HSE06 gives ordered K2Na0.75Li0.25P [Imm2] (remark: doubtful: it includes the strain energy of another functional's geometry) a mixing energy relative to K2NaP and K2LiP in the P63/mmc structure of 5.726 meV/atom.